Simulation summary

Crystal; Space group; System; Theory; Remark; Maximum zone-center phonon frequency (no LO-TO splitting) [cm⁻¹]
zinc aluminum selenide; I-4, tetragonal; -3% axial strain in the [001] direction; PET-OMat-S (machine-learned potential); without LO-TO splitting; 361
rocksalt scandium arsenide; Fm-3m, cubic; -; DFT (PBE); without LO-TO splitting; 233